Simulation summary

HSE06 run on MgHg3S4 (R3m), +2.4% biaxial strain in the (0001) plane, other dimensions held finished: computed minimum direct band gap = 0.854 eV, strain energy = 11.85 meV atom⁻¹, direction-averaged in-plane stress σip (positive for tension) = 3.012 GPa
SevenNet-0 (machine-learned potential) run on GdCr4C4 (I4/m) finished: incompressibility = 159 GPa